[binary-encounter-Bethe (BEB) theory on G0W0 levels//ωB97X-D3(BJ)] gaseous MnF3, name: manganese trifluoride (remark: not checked against measurements): total electron impact ionisation cross-section at 200 eV = 6.49 Å², total electron impact ionisation cross-section at 500 eV = 4.43 Å², total electron impact ionisation cross-section at 1000 eV = 2.87 Å²
[binary-encounter-Bethe (BEB) theory on G0W0 levels//ωB97X-D3(BJ)] gaseous MoSF4, name: tetrafluorosulfidomolybdenum (remark: not checked against measurements): total electron impact ionisation cross-section at 200 eV = 10.5 Å², total electron impact ionisation cross-section at 500 eV = 6.73 Å², total electron impact ionisation cross-section at 1000 eV = 4.23 Å²